RPBE//r2SCAN+rVV10 run on a-SiO₂ slab with a surface OH concentration of 4.1 per nm², reaction O-H* + O-Ti(C5H5)(NMe2)2* → (O)2Ti(C5H5)(NMe2)* + HNMe2 (later ligand exchange; following O-H* + TiCp(NMe2)3 → O-Ti(C5H5)(NMe2)2* + HNMe2; the grafted Ti is bonded to one O of the surface), 1.45 nm² surface cell (remark: r2SCAN+rVV10 missed its lab check on barriers; one patch of a glass that a learned potential made) finished: activation energy Ea = 0.42 eV, ΔE‡_rev (adsorbed products → TS) = 0.58 eV, effective barrier with desorption included (largest climb from any state to a later one along the reaction path) = 0.42 eV
RPBE//r2SCAN+rVV10 run on clean Ge(100)-p(2×2) with buckled dimers, reaction TiCl3* → TiCl2* + Cl* (further dissociation; following TiCl4 → TiCl3* + Cl*; the grafted Ti is bonded to two Ge of the surface), surface cell area 1.28 nm² (remark: not checked against measurements; a spin crossing wasn't calculated) finished: forward activation energy = 1.67 eV